DFT results

Q: What does r2SCAN+rVV10 give for the reaction OH* + Hacac → acac* + H2O (Hacac = acetylacetone (enol)) on a-Al2O3 with an OH site density of 7.2 sites/nm² (lateral cell area: 1.11 nm²) (remark: one patch of a glass that a learned potential made; the slab has a lower form)?
A: The Bader net atomic charge of the reacting Al at the saddle point is 2.59 e and the Bader net atomic charge of the reacting H at the saddle point is 0.67 e.